Simulation summary

## AlGaInSb3 (#44)
PBEsol results
volume: 30.8 Å³ per atom

## V3Ga3N8 (#6), C-for-N substitution (C_{N}) (site 3 of 8), substitution level 1/16
LDA results
remark: doubtful: it includes the strain energy of another functional's geometry
substitution energy: 3.94 eV

## aluminum, (110) slab, ≈7-Å-thick layer
r2SCAN results
work function: 4.01 eV

## VTa2C3 (#139)
PET-OMat-S (machine-learned potential) results
bulk modulus: 304 GPa